With B3LYP-D4/C-PCM with no outer waters, we obtain for [Sb(H$_3$SiO$_4$)(OH)$_5$]⁻ dissolved in water (octahedral, singlet, ligand bound by 1 O, protonated at O ×3; ligand, in any protonation state: silicate) a highest harmonic vibrational frequency of 3816 1/cm.